Computed values

Crystal, Space group, System, Method, Remark, Hole mass (harmonic mean over directions) [m_e]
CsSn2Br5, I4/mcm, "+3% uniaxial strain along [110], other dimensions held", r2SCAN, doubtful, 2.050